ωB97X-D3(BJ) run on gaseous MoO(OMe)⁻, triplet, anion of: methoxooxomolybdenum finished: zero-point energy = 1.183 eV, harmonic frequency of the softest vibrational mode = 59 cm-1, highest vibrational frequency in the harmonic approximation = 3033 cm-1
ωB97X-D3(BJ) run on gaseous Zn(OH)(iPr-amd)⁺, doublet, cation of: (N,N'-diisopropylacetamidinato)(hydroxo)zinc finished: zero-point energy = 7.011 eV
ωB97X-D3(BJ) run on gaseous SiH2Br⁻, singlet, anion of: bromosilyl radical finished: zero-point energy = 0.410 eV
ωB97X-D3(BJ) run on gaseous WO2(NH2)2⁺, doublet, cation of: diamidodioxotungsten finished: zero-point energy = 1.552 eV
ωB97X-D3(BJ) run on gaseous AlF2Br⁻, doublet, anion of: bromodifluoroaluminium finished: zero-point energy = 0.146 eV
ωB97X-D3(BJ) run on gaseous MoO2(OMe)⁺, singlet, cation of: methoxodioxomolybdenum finished: zero-point energy = 1.329 eV, harmonic frequency of the softest vibrational mode = 33 cm-1, highest vibrational frequency in the harmonic approximation = 3203 cm-1
ωB97X-D3(BJ) run on gaseous CoF⁻, quartet, anion of: cobalt monofluoride finished: zero-point energy = 0.031 eV, harmonic frequency ω_e = 500 cm-1
ωB97X-D3(BJ) run on gaseous SeI, name: selenium monoiodide finished: zero-point energy = 0.018 eV, harmonic frequency ω_e = 294 cm-1
ωB97X-D3(BJ) run on gaseous ScCl3(OH2)⁻, doublet, anion of: aquatrichloroscandium finished: zero-point energy = 0.766 eV, harmonic frequency of the softest vibrational mode = 46 cm-1, highest vibrational frequency in the harmonic approximation = 3785 cm-1
ωB97X-D3(BJ) run on gaseous W(C6H6)⁻, doublet, anion of: (benzene)tungsten (remark: a ground state's spin is unsure) finished: zero-point energy = 2.720 eV
ωB97X-D3(BJ) run on gaseous Ge(OH)(OiPr), name: hydroxo(isopropoxo)germanium finished: zero-point energy = 3.058 eV
ωB97X-D3(BJ) run on gaseous SnH2(py)⁺, doublet, cation of: dihydrido(pyridine)tin finished: zero-point energy = 2.853 eV
ωB97X-D3(BJ) run on gaseous Si(tBu)Cl3⁻, doublet, anion of: (tert-butyl)trichlorosilane finished: zero-point energy = 3.441 eV
ωB97X-D3(BJ) run on gaseous SnH2(CO), name: carbonyldihydridotin finished: zero-point energy = 0.508 eV, harmonic frequency of the softest vibrational mode = 167 cm-1, highest vibrational frequency in the harmonic approximation = 2253 cm-1
ωB97X-D3(BJ) run on gaseous P(SiH3)⁻, doublet, anion of: (silyl)phosphorus finished: zero-point energy = 0.649 eV, harmonic frequency of the softest vibrational mode = 388 cm-1, highest vibrational frequency in the harmonic approximation = 2099 cm-1
ωB97X-D3(BJ) run on gaseous ClNO⁻, doublet, in loosely held pieces, anion of: nitrosyl chloride finished: zero-point energy = 0.139 eV
ωB97X-D3(BJ) run on gaseous PN⁻, doublet, anion of: phosphorus mononitride finished: zero-point energy = 0.076 eV, harmonic frequency ω_e = 1223 cm-1
ωB97X-D3(BJ) run on gaseous WOI⁻, triplet, anion of: iodooxotungsten (remark: a ground state's spin is unsure) finished: zero-point energy = 0.076 eV
ωB97X-D3(BJ) run on gaseous SiMe3Et, name: ethyltrimethylsilane finished: zero-point energy = 4.824 eV
ωB97X-D3(BJ) run on gaseous GeHEt3, name: triethylgermane finished: zero-point energy = 5.599 eV
ωB97X-D3(BJ) run on gaseous SiH2(py), name: dihydrido(pyridine)silicon finished: zero-point energy = 2.918 eV
ωB97X-D3(BJ) run on gaseous ZnH(NH2)⁺, doublet, cation of: amidohydridozinc finished: zero-point energy = 0.815 eV, harmonic frequency of the softest vibrational mode = 372 cm-1, highest vibrational frequency in the harmonic approximation = 3532 cm-1
ωB97X-D3(BJ) run on gaseous SiClI2, name: chlorodiiodosilyl radical finished: zero-point energy = 0.105 eV
ωB97X-D3(BJ) run on gaseous Zn(iPr)⁻, singlet, anion of: isopropylzinc finished: zero-point energy = 2.453 eV